Computed values

| crystal | space group | method | elastic constant C46 [GPa] |
|---|---|---|---|
| C5H8O5Zn | P21/c | r²SCAN+rVV10 | -6.7 |